Calculated properties

At the r²SCAN+rVV10 level, the etch step (*Si)2(*SiH)Si• + Br2(g) → (*Si)2(*SiH)SiBr + Br(g) (the dangling bond taking Br from Br2) on (2×1) Si(100) with one hydrogen atom chemisorbed on each atom of the surface dimers (periodic slab with a lateral area of 1.18 nm²) shows a change in outward dipole moment per cell after the reaction step and removal of any gaseous product, relative to the surface before the step of -0.12 e Å.